First-principles data

LaAl8 [I4/mmm] was studied in DFT (r2SCAN), where its V/N equals 18.9 Å³ per atom.
tetragonal PdIr₃Y₂Si₄ [#115] was studied in DFT (r2SCAN), where its Y 4d orbital occupancy per atom equals 2.1, its yttrium 4d band centre (filled states only, Fermi level at zero) equals -2.91 eV, its Ir 5d orbital occupancy per atom equals 8.1, its iridium 5d band centre (filled states only, Fermi level at zero) equals -3.49 eV, its Pd 4d orbital occupancy per atom equals 9.2 and its palladium 4d band centre (filled states only, Fermi level at zero) equals -4.33 eV.